When Co$_{3}$Ni$_{2}$Al$_{4}$Si$_{2}$ (cobalt nickel aluminum silicide) (Immm) is calculated with r2SCAN meta-GGA, the cell volume per atom is 11.9 Å^3/atom. We ran r2SCAN+U+rVV10 on Al$_{2}$CrTe$_{4}$ (aluminum chromium telluride) (P$\bar{3}$m1) (remark: the magnetic order is undecided) and found that its net spin moment is 0.00 μB per atom.